DFT results

| crystal | symmetry | system | functional | result |
|---|---|---|---|---|
| MgPd2Zn | Fm-3m | - | r2SCAN meta-GGA | unit-cell parameter a 6.169 Å; density 8.558 g cm⁻³; mean NN distance 2.671 Å |
| ScGaWO6 | P-31c | - | DFT-LDA | effective mass of electrons 0.88 m₀ |
| Pt2B | P63/mmc | - | r2SCAN meta-GGA | unit-cell parameter a 2.924 Å; lattice parameter c 10.35 Å; density 17.37 g cm⁻³; mean NN distance 2.184 Å |
| YIr2GeP | I4mm | - | HSE06 hybrid DFT | volume per atom 16.3 Å^3/atom |
| SbTeSe4 | C2/m | R-3m order | OFR2 | electronic density of states near the Fermi level (within about 0.4 eV) 0.330 states/eV per atom |
| SnIrF6 | R-3 | - | SevenNet-l3i5 (machine-learned potential) | formation energy from the elements -1.85 eV atom⁻¹ |
| IrNi7Ge4 | P-3m1 | - | SevenNet-0 (machine-learned potential) | formation energy from the elements -0.29 eV atom⁻¹ |
| Na3MnO4 | I-42m | - | GGA-PBEsol | calculated band gap 0.92 eV |